Compound, Space group, Case, Theory, Remark, Result
Fe11O16, Cmc21, -, r2SCAN+U, -, volume per atom 10.8 Å³/atom
TaSi, Cm, -, r²SCAN, -, volume per atom 15.3 Å³/atom
CoGaSb2, Cmce, -, r2SCAN+rVV10, -, volume per atom 19.6 Å³/atom
RuPoBr6, P-31c, -, HSE06+D3, -, volume per atom 29.0 Å³/atom
V2MoSe6, P-3m1, -, r2SCAN+rVV10, the magnetic order is undecided, highest magnetic moment on any atom 1.04 μ_B; saturation magnetic polarisation Js 0.00 T; magnetic energy difference ΔE = E_other − EFM (lowest-energy other order) -2 meV per magnetic atom
TeO3, Cmcm, -, r2SCAN+rVV10, -, total magnetic moment per atom 0.00 μB/atom
Hf2Sn4Ta2O13, P1, -, r²SCAN, -, shear elastic modulus 65 GPa; Young's modulus (Y) 163 GPa
PtSeO3, P21/m, -, r2SCAN+rVV10, -, formation energy per atom -0.62 eV/atom
Mn3AlAs3, C2221, -, r²SCAN, -, highest magnetic moment on any atom 4.09 μ_B; saturation magnetic polarisation Js 0.08 T
Ag3CuTeS(0 0 1), P21, -, r2SCAN+rVV10, may be polar, surface formation energy 0.43 J/m2
TiCo3B2, R-3m, -, r²SCAN, -, formation energy per atom -0.43 eV/atom
VCrGaN, Pnma, "double counting: following, bands: r2scan, kelvin: 600", r2SCAN+DMFT at 600 K, -, magnetic-ion contribution to the states at the poorer edge of the DMFT gap (0 if there is no gap or a wide band sets it) 0.00 %
Li4Ni3Pd3Nb2O16, Cm, -, r2SCAN+U, -, bulk modulus 140 GPa
CoGa4Al, I4/mcm, -, the RPA on formation and cohesion (on r2SCAN's orbitals), from ferromagnetic hcp Co, formation energy E_f at the RPA level -0.18 eV/atom
Cs4LiInSn3, P-1, -, r²SCAN, -, volume per atom 44.6 Å³/atom
Au2GeMoO6, P21/m, -, r²SCAN, -, formation energy per atom -1.27 eV/atom
Al3WO6, R32, -, r²SCAN, -, computed energy band gap 1.35 eV
ordered Sr2Hf0.5Ti0.5O4, P4/mbm, -, the RPA on formation and cohesion (on r2SCAN's orbitals), from hcp Ti, formation energy E_f at the RPA level -3.39 eV/atom
CaAl2Se4, R-3m, -, r²SCAN, the crystal is unstable, decomposition energy for Se(s) loss 1.51 eV per Se atom
NbSe, P21/m, nonmagnetic calculation, r2SCAN+rVV10, -, theoretical density 7.15 g/cm^3; cohesion energy 5.44 eV/atom; density of states at the Fermi level 0.524 per eV per atom
La5YGe4, C2/m, -, r²SCAN, -, formation energy per atom -0.88 eV/atom
Ge2Sb4Te3, P-3m1, -, HSE06 with spin-orbit coupling, -, bandgap calculated using HSE06 with SOC 0.00 eV
Mg14ZnFeO16, Pmmm, -, r2SCAN+U, -, highest magnetic moment on any atom 3.43 μ_B; saturation magnetic polarisation Js 0.00 T; magnetic energy difference ΔE = E_other − EFM (lowest-energy other order) -36 meV per magnetic atom
Ti2VCoZnSi, P-4m2, -, r²SCAN, -, formation energy per atom -0.41 eV/atom